Simulation summary

Calculations on the Ge–AlAsSb (Sb content 25%) heterointerface, strained to GaAs (110) with HSE06 with spin–orbit coupling (remark: this method failed a lab check: barrier for electrons) yield an Ec(second layer) - Ec(first layer) of -0.193 eV.
With r²SCAN+rVV10 with HSE06 band edges, we obtain for the SnS2/In2Se3-oct vdW heterojunction an Ec(top layer) - Ec(bottom layer) of 0.465 eV.
Calculations on RuGa2(001) deposited on MgO2H2(0001) with r²SCAN+rVV10 with HSE06 band edges yield an Ev(film) - Ev(substrate) of 2.13 eV and an Ec(film) - Ec(substrate) of -3.82 eV.
Calculations on P4/nmm BiOF(001) on I4/mmm Li2CN2(101) with r²SCAN+rVV10 yield a work per unit area to separate the interface into two free surfaces of 0.501 J/m^2, a minimum distance across the interface d_min of 1.86 Å and an interfacial dipole shift of 0.147 eV.
Calculations on NbSi2 on CdSe(10-10) with r²SCAN with HSE06 band edges (remark: this method failed a lab check: a barrier's change between two contacts on one III–V crystal; this method failed a lab check: a barrier's change between two nitrides or other such compounds on Si or Ge) yield an n-SBH of 0.245 eV and a p-SBH of 1.17 eV.
Calculations on Li3As(0001) deposited on Si(110), fit 2 with r²SCAN+rVV10 with HSE06 band edges yield an Ev(film) - Ev(substrate) of -0.231 eV and an Ec(film) - Ec(substrate) of -0.265 eV.
With r²SCAN+rVV10, we obtain for Cu(001) on Mo2N(001) (anti-anatase structure) a reversible work per unit area to separate the interface into two free surfaces of 3.00 J/m^2, a W_adh (upper limit 2 × metal surface energy) of 3.00 J/m^2, a contact angle of 61.1 degrees and an interfacial spacing d of 2.04 Å.
Calculations on ZrNI on WSi2N4 with r²SCAN+rVV10 with HSE06 band edges (remark: this method failed a lab check: barrier for holes) yield an Ev(bottom layer) - Ev(top layer) of -0.332 eV.
With r²SCAN+rVV10, we obtain for Ca(100) on top of K2Te(110), fit 3 (remark: this method failed a lab check: work of separation) a work per unit area to separate the interface into two free surfaces of 0.458 J/m^2.
With r²SCAN+rVV10, we obtain for Bi2Sn2O7(110) on top of SiGe(110) a work per unit area to separate the interface into two free surfaces of 1.74 J/m^2, a minimum distance across the interface d_min of 1.62 Å and an interfacial dipole shift of -0.388 eV.
Calculations on the MoSeS/SnSe2 vdW heterojunction with r²SCAN+rVV10 with HSE06 band edges (remark: this method failed a lab check: barrier for holes) yield an Ev(bottom layer) - Ev(top layer) of -0.227 eV.
Calculations on YGe3(001) on top of Ag(100) with r²SCAN+rVV10 yield a work per unit area to separate the interface into two free surfaces of 1.79 J/m^2, a minimum distance across the interface d_min of 2.53 Å and a contact potential difference Φ(film) − Φ(substrate) of -0.263 eV.